Simulation summary

compound	method	remark	sum of migration energy along [001] and any defect formation energy [eV]	sum of migration energy along [1-30] and any defect formation energy [eV]	minimum activation energy over directions, referenced to bulk diffusion [eV]	ΔQ + E_seg for the direction of lowest activation energy, with ΔQ = Q_gb − Q_bulk [eV]
S grain-boundary diffusion in fcc Cu along the Σ5 (310)[001] symmetric tilt boundary	r2SCAN	this method missed its lab check	0.69	1.12	-0.78	-1.81
diffusion of Cl atoms along the Σ5 (310) symmetric tilt grain boundary ([001] tilt axis) in bcc Mo	PBEsol	the same calculation in r2SCAN missed its lab check	0.99	0.99	-2.18	-3.73